Computed values

Calculations on a (100)-oriented tetragonal ZrTiSn surface in I4/mmm, no. 139 (4.0 Å film) with HISS yield a calculated band-gap energy of 0.00 eV.
With HSE06, we obtain for a neutral vanadium vacancy defect in monoclinic Mg2V2O7 in C2/c, no. 15 (44-atom cell, from the pure elements) (remark: doubtful: it includes the strain energy of another functional's geometry) a formation energy E_f of 12.41 eV.
With r²SCAN, we obtain for a (110)-oriented tetragonal Ag3CuAl2 surface in P4mm, no. 99 (4.3 Å film) a calculated band-gap energy of 0.00 eV.
Calculations on monoclinic MnAu8Cu2 in C2/m, no. 12 with PBEsol yield an E_f of -0.03 eV per atom.
Calculations on monoclinic GaIn4AsPSb3 in Pm, no. 6 with PET-MAD-S 1.6 (machine-learned potential) yield a bulk elastic modulus of 50 GPa.
With r²SCAN, we obtain for an iron atom occupying a platinum lattice site in monoclinic La3IrPt in C2/m, no. 12 (1 in 6) a lattice parameter along the a axis of 15.18 Å, a lattice constant b of 4.306 Å, a lattice parameter c of 9.830 Å, an avg. dopant–NN distance (7 neighbors) of 2.981 Å and a relative change in volume per atom of -1.157 %.
Calculations on a neutral gallium vacancy defect (5-fold site) in tetragonal La2Au4Ga3Sb in P-4m2, no. 115 (30-atom cell, from the pure elements) with vdW-DF2 (remark: doubtful: it includes the strain energy of another functional's geometry) yield a formation energy E_f of -0.55 eV.
Calculations on a tin atom occupying a vanadium lattice site in orthorhombic Rb2LiVS4 in Fddd, no. 70 (1 in 4) with PBEsol yield a lattice parameter along the a axis of 5.805 Å, a lattice constant b of 13.04 Å, a lattice parameter c of 23.19 Å, an avg. dopant–NN distance (4 neighbors) of 2.392 Å and a relative change in volume per atom of 1.484 %.